First-principles data

| compound | space group | system | functional | remark | result |
|---|---|---|---|---|---|
| Au$_{2}$CuGa$_{3}$Sn$_{3}$Zr$_{3}$ | P$\bar{1}$ | biaxially strained by -1% in the (010) plane | r2SCAN | - | longest distance from Au to its first shell of neighbours 3.100 Å; strain normal to the (010) plane 1.129 % |
| Ba3SeO6 | R-3 | - | PBEsol | doubtful | hole mass (harmonic mean over directions) 3.783 m_e |
| Mo2N | R-3m | - | PBEsol | - | lowest optical phonon at the zone centre (negative if imaginary) 140.4 cm⁻¹; resistivity from phonons at 300 K (in the basal plane) 25.54 μΩ cm; resistivity from phonons at 300 K (along c) 39.54 μΩ cm; electron-phonon coupling constant λ 0.639; electrons' mean free path at 300 K 3.629 nm |
| B7N5P2 | I-4m2 | - | PBEsol | - | volume 7 Å³ per atom |
| ordered In$_{0.5}$Al$_{0.25}$Ga$_{0.25}$P$_{0.5}$Sb$_{0.5}$ | Cm | - | PET-OMAD-S (machine-learned potential) | - | energy of formation -0.2 eV per atom |
| S$_{6}$Sn$_{2}$Zr | R$\bar{3}$ | - | HSE06+D3(BJ) | - | elastic constant C13 15.05 GPa; elastic constant C33 41.98 GPa; elastic constant C44 12.58 GPa; Poisson's ratio (Hill average) 0.254 |
| ordered Pt$_{4}$CoZn$_{0.5}$Hg$_{0.5}$ | I4/mmm | - | PBEsol | - | elastic constant C13 193.9 GPa; elastic constant C33 321.8 GPa; elastic constant C44 78.74 GPa; largest spin moment on one atom 2.000 μB; Poisson's ratio (Hill average) 0.351; longitudinal speed of sound in a polycrystal 4.332 km/s |
| GaMgPt$_{2}$ | P4/mmm | - | PBEsol | - | lowest optical phonon at the zone centre (negative if imaginary) 79.31 cm⁻¹; resistivity from phonons at 300 K (in the basal plane) 5.962 μΩ cm; resistivity from phonons at 300 K (along c) 2.930 μΩ cm; electron-phonon coupling constant λ 0.208; electrons' mean free path at 300 K 30.20 nm |
| Cu2MgSiTe4 | I-42m | - | r2SCAN | - | computed smallest direct gap 1.073 eV |
| CMgNi$_{2}$Rh | P4/mmm | - | AM05 | - | computed band gap 0.0 eV |
| Hg$_{3}$S$_{2}$Te$_{4}$Zn$_{3}$ | P3m1 | - | MACE-MPA-0 (machine-learned potential) | - | lowest optical phonon at the zone centre (negative if imaginary) 18.12 cm⁻¹ |
| Ge$_{2}$HfO$_{8}$Si | Cmmm | - | PBEsol | - | mean electron mass 0.33 electron masses |
| ClHfS$_{2}$Tl | P2$_{1}$/m | uniaxial strain ε = -3% along [010] | evGW@r²SCAN | - | computed smallest direct gap 2.923 eV |
| IrPtRuV | Pmmm | in the VFeIrPt lattice | WC | - | density of states within about 0.2 eV of the Fermi level 0.573 states/eV per atom; mean Fermi velocity 4.719 10⁵ m/s |
| CdCsLiO$_{2}$ | C2/m | - | MACE-MPA-0 (machine-learned potential) | without LO-TO splitting | top optical phonon 459 cm⁻¹ |
| L12 AlPt$_{3}$ | - | biaxially strained by +0.8% in the (110) plane | r2SCAN | - | lowest optical phonon at the zone centre (negative if imaginary) 91.96 cm⁻¹ |
| B$_{4}$GaP$_{5}$ | R3m | - | PBEsol | - | density of states within about 0.2 eV of the Fermi level 0.106 states/eV per atom; shear modulus (Hill average) 88.57 GPa; Young's modulus (Hill average) 218.6 GPa; elastic constant C11 251.5 GPa; elastic constant C12 46.99 GPa; elastic constant C13 81.66 GPa |
| Co2ZrGe2 | I4/mmm | +0.8% biaxial strain in the (110) plane | PET-OMat-S (machine-learned potential) | - | energy relative to the unstrained cell 1.706 meV/atom; mean in-plane stress, positive in tension 2.328 GPa |
| Pd$_{2}$Ta$_{5}$ | I4/mmm | biaxially strained by +1.6% in the (001) plane | HSE06 | - | volume 17 Å³ per atom |
| Ga3AlSb4 | P-43m | at 8 GPa | r²SCANh | - | computed smallest direct gap 1.363 eV |
| Gd$_{2}$PtRu$_{3}$ | R$\bar{3}$m | - | r2SCAN | doubtful | energy of formation -0.5 eV per atom |
| BeHg$_{2}$Se$_{5}$Zn$_{2}$ | I$\bar{4}$m2 | - | GW (G0W0 from r²SCAN) | - | computed smallest direct gap 1.267 eV |
| Rh2CuAl | Fm-3m | - | HSE06 | without LO-TO splitting | top optical phonon 302 cm⁻¹ |
| Lu4P3Sb | Cmmm | - | HSE06 | - | density of states within about 0.2 eV of the Fermi level 0.071 states/eV per atom |